Calculated properties

We ran r²SCAN on an In atom (bonded to 5 O; 3.58 Å from the defect) at an O vacancy holding one H (charge -1; as H on metal; the missing O was bonded to 2 In and 1 Ga; nearest metals Ga at 2.1 Å, Ga at 2.3 Å, In at 2.6 Å, In at 2.8 Å and In at 3.5 Å) in non-crystalline InGaZnO$_{4}$ (remark: such values missed their lab check, which had only other elements; a learned potential made the glass; it may ionize in a larger cell; metals trap two of the electrons, and in HSE06 such forms are almost never as stable as charge +1) and found that its C_Q(¹¹⁵In) is 124 MHz and its EFG asymmetry parameter η is 0.61.